We ran RPBE//r2SCAN+rVV10 on the etch step *OH + *OH → *O + H2O(g) (H2O forming from OH and a neighbouring OH; once the site has reacted with 2 HBr) on bare hexagonal La2O3(0001) (1.20 nm² cell) (remark: not checked against measurements; the initial surface may have a lower form) and found that its energy of reaction to form the isolated products is 1.13 eV. We ran optB88-vdW//rev-vdW-DF2 on the surface reaction Rh(CH2CHCH2)(CO)2(ads) → Rh(CH2CHCH2)(CO)(ads) + CO(ads) on NH-covered Rh(111) (6.0 NH per nm²) (lateral cell area: 1.01 nm²) (remark: the same calculation in rev-vdW-DF2 missed its lab check on clean surfaces' barriers; the layer rearranges into a higher form than its reference, and a lower one may exist) and found that its forward activation barrier from the adsorbed reactant is 0.15 eV, its saddle-point energy with respect to the gaseous reactant is -2.24 eV and its change in transition-state energy from the clean surface, with both energies relative to the gas is 0.75 eV. We ran r²SCAN on an O atom (bonded to 3 In and 1 Zn; 3.24 Å from the defect) at an O vacancy holding two H (charge +2; as one H on metal and a hydroxyl; the missing O was bonded to 3 In; nearest metals In at 2.0 Å, In at 2.3 Å, In at 2.7 Å, Zn at 2.8 Å and In at 3.5 Å) in In-Zn-O in the amorphous phase (In:Zn at. ratio 5:1) (remark: such values missed their lab check; a learned potential made the glass) and found that its ¹⁷O quadrupole coupling C_Q (eQV_zz/h) is -2.64 MHz and its quadrupolar asymmetry is 0.56. When a surface Hf atom (bonded to 4 O, and to N of the adsorbate; 0.8 Å below the adsorbate-free surface's top heavy atom) beside reacted SiMe3(NHSiMe3) (split into C3H10NSi (on Hf) and C3H9Si (on O)) on clean m-HfO2(001) (surface concentration Γ = 0.95 nm⁻²) is calculated with r2SCAN ΔSCF on r2SCAN+rVV10 geometries (remark: its lab check passed, but had no case like this; the surface is metastable, as it has a lower form; other products may be lower; less sure for a transition metal in a compound), the Hf 4f7/2 relative binding energy (substrate line set to zero) is -0.04 eV, the Hf 4f7/2 initial-state shift vs. the substrate line is -0.14 eV and the final-state (screening) contribution to the Hf 4f7/2 binding energy shift from the substrate line is 0.10 eV.